Computed values

DFT (r2SCAN) gives ordered Ga0.5Al0.5As0.5P0.5 (R3m) a bulk modulus B of 81 GPa.

DFT (r2SCAN) predicts that La6Mg5Sb (Cmmm) has a shear modulus μ of 20.4 GPa, a Young's modulus E of 51.9 GPa, a Poisson ratio of 0.27, a theoretical density of 4.77 g/cm3, a bulk modulus under hydrostatic loading of 38.1 GPa and a universal anisotropy index A^U of 2.5.